Simulation summary

Calculations on interstitial N next to interstitial O in diamond cubic Si in Fd-3m (charge +1, Cs symmetry, local vibrational mode: the highest of 6) with r2SCAN yield a harmonic wavenumber ν̃ of 1008 cm^-1, a vibrational wavenumber in the harmonic approximation using a cell with 64 sites and a single k point of 1011 cm^-1, a ν̃_harm (¹⁴N → ¹⁵N at the defect's N) of 980 cm^-1 and a harmonic LVM frequency with the defect's ¹⁶O replaced by ¹⁸O of 1005 cm^-1. Calculations on the band of the O-H stretch of hydrogen-bonded OH bonded to Hf and Si (one mode per cell) at the reacting site before the step O-HfCl3* + N2H4 → O-HfCl2(NHNH2)* + HCl (earlier: HfCl4 binds at O-H and loses Cl as HCl) on α-cristobalite SiO2(101) surface with 4.9 single silanol groups per nm² (cell area 1.6 nm²) with PBEsol (remark: such values missed their lab check in r2SCAN+rVV10) yield a band position (harmonic approximation) of 3267 cm^-1. Calculations on the band of the antisymmetric Si-N stretch of NH bonded to two Si (mixed with the bend of NH bonded to two Si; one mode per cell) at the reacting site before the step N-H* + MoF6 → N-MoF5* + HF on β-Si3N4(0001) with 6.0 NH2 and 6.0 NH per nm² (1.5 nm² cell) with rev-vdW-DF2 (remark: such values missed their lab check in r2SCAN+rVV10; less sure, as it couples to atoms that were held) yield a band position (harmonic approximation) of 926 cm^-1. With PBEsol, we obtain for the band of the antisymmetric Ge-H stretch of GeH3 bonded to Ge (2 modes per cell) at the reacting site before the step GeH3* → GeH* + H2(g) (at two bonded surface atoms (Ge-GeH3 and Ge-H)) on Ge(110) surface with all other sites capped by H (cell area 1.4 nm²) a harmonic band position averaged over modes with intensities as weights of 2084 cm^-1. Calculations on the band of the bend of OH bonded to two Hf (the highest in wavenumber of 3 such; 2 modes per cell) at the reacting site before the step O-H* + SiMe3(NMe2) → O-SiMe3* + HNMe2 on HfO2(001) (monoclinic, hydroxylated, 7.6 bridging OH/nm²) (cell area 1.1 nm²) with PBEsol (remark: such values missed their lab check in r2SCAN+rVV10) yield a harmonic band position averaged over modes with intensities as weights of 1128 cm^-1. Calculations on the band of the O-H stretch of weakly hydrogen-bonded OH bonded to two Al and Mo (one mode per cell) at the reacting site after the step O-H* + O-MoF5* → (O)2MoF4* + HF (earlier: MoF6 binds at O-H and loses F as HF) on hydroxylated α-Al2O3(0001), with 15.3 bridging OH per nm² (1.4 nm² cell) with r²SCAN+rVV10 (remark: such values missed their lab check in r2SCAN+rVV10; the product may have lower forms) yield a band position (harmonic approximation) of 3768 cm^-1 and a harmonic band position after H → D exchange of 2744 cm^-1.